First-principles data

N₄Ta₂Zr (C2/m, No. 12) | r²SCAN | magnetic moment 0.00 μ_B/atom
KLiTe (P4/nmm) | r²SCAN | magnetic moment 0.00 μ_B/atom
alpha-beryllium sulphate | r2SCANh | magnetic moment 0.00 μ_B/atom
Ag₂CdGeSTe₃ (Cm, No. 8) | HSE | magnetic moment 0.00 μ_B/atom
Cs₂ORb₄ (I4/mmm, No. 139) | r²SCAN (remark: the magnetic order is undecided) | magnetic moment 0.07 μ_B/atom
Ag₂S₃Si (P2₁/c, No. 14) | HSE | magnetic moment 0.00 μ_B/atom
AcBiLi (P6̄m2, No. 187) | GGA-PBEsol | magnetic moment 0.25 μ_B/atom
La3Ga5O12 (Ia-3d) | r²SCAN | magnetic moment 0.00 μ_B/atom
Br₂Sr₂Te (P3̄m1, No. 164) | r2SCAN+rVV10 | magnetic moment 0.00 μ_B/atom
Cu₂MnTe₃ (Imm2, No. 44) | r²SCAN | magnetic moment 0.58 μ_B/atom
Zr2GaN (P63/mmc) | r²SCAN | magnetic moment 0.00 μ_B/atom
F₇MnRb₃ (P4/mbm, No. 127) | HSE (remark: the magnetic order is undecided) | magnetic moment 0.27 μ_B/atom
La₃STe₂ (P3̄m1, No. 164) | GGA-PBEsol | magnetic moment 0.00 μ_B/atom
HgLiO₄V (P4̄2₁m, No. 113) | r2SCAN+U | magnetic moment 0.00 μ_B/atom
CdLaNi (Cmcm, No. 63) | r²SCAN | magnetic moment 0.00 μ_B/atom
NbPSe (Immm, No. 71) | r²SCAN | magnetic moment 0.00 μ_B/atom